Simulation summary

Calculations on ordered TaAs<sub>0.5</sub>P<sub>0.5</sub> (Cm, #8) with PET-MAD-S 1.6 (machine-learned potential) yield a formation energy from the elements of -0.82 eV per atom.

Calculations on a two-dimensional structure of ZrTe<sub>2</sub> (R-3m, #166) (2 layers thick) with HSE06+D3(BJ) yield a work function of 4.94 eV.

Calculations on the (010) surface plane of Ag<sub>2</sub>H<sub>2</sub>F<sub>5</sub> (Immm, #71) (4.8 Å slab) with HSE03 yield a computed bandgap of 0.00 eV.

Calculations on a neutral vacancy on the Pd sublattice (V<sub>Pd</sub>) in PdCuIn<sub>4</sub> (I422, #97) (supercell size: 24 atoms, reference: pure elements) with hybrid DFT (HSE06) (remark: doubtful: it includes the strain energy of another functional's geometry) yield a defect formation enthalpy ΔH<sub>f</sub> of 1.89 eV.

Calculations on BaCu<sub>2</sub>Si (Pmmn, #59) with vdW-DF-cx yield a density of states N(E) averaged over approximately E<sub>F</sub> ± 0.2 eV of 0.395 states/eV per atom.

Calculations on the (100) surface plane of Sn<sub>2</sub>Si<sub>3</sub>C<sub>2</sub>Ge<sub>3</sub> (I-4m2, #119) (7.5 Å slab) with vdW-DF3-opt1 (remark: doubtful: it includes the strain energy of another functional's geometry) yield a specific surface energy of 1.06 J m⁻².

With DFT (r2SCAN), we obtain for a neutral Sn-on-Pt antisite defect (Sn<sub>Pt</sub>) (11-fold site) in Pt<sub>5</sub>AlSn (P4/mmm, #123) (28-atom host supercell) an average outward relaxation of the first-neighbor shell around the defect of 0.003 Å and a largest displacement magnitude among host-lattice atoms of 0.325 Å.

Calculations on the (001) surface plane of VAu<sub>3</sub> (P4/nmm, #129) (13.3 Å slab) with hybrid DFT (HSE06) yield a work function of 4.91 eV.

With rVV10, we obtain for Tl substituting for Sn (2-fold site) in Sn2InSbSe5 (P21) (1 in 8) a computed width of the largest electronic gap close to E<sub>F</sub> of 0.670 eV and a computed energy gap between occupied and unoccupied states of 0.000 eV.

Calculations on a neutral O interstitial defect (O<sub>i</sub>) in B<sub>6</sub>PAs<sub>3</sub>Sb<sub>2</sub> (P3m1, #156) (supercell size: 48 atoms, reference: pure elements) with SCAN+rVV10 (remark: doubtful: it includes the strain energy of another functional's geometry) yield a defect formation enthalpy ΔH<sub>f</sub> of -2.30 eV.

With hybrid DFT (HSE06), we obtain for ordered In<sub>0.375</sub>Ga<sub>0.625</sub>As (Pm, #6) a computed width of the largest electronic gap close to E<sub>F</sub> of 0.756 eV and a computed energy gap between occupied and unoccupied states of 0.756 eV.

Calculations on Pb incorporated on the Li sublattice (Pb<sub>Li</sub>) in LiIO<sub>3</sub> (P3, #143) (1/6 substitution) with DFT (r2SCAN) yield a cell length a of 5.592 Å, a length of lattice vector c of 5.452 Å, a mean dopant–neighbour distance over the 6 closest atoms of 2.471 Å and a relative change in volume per atom of 12.19 %.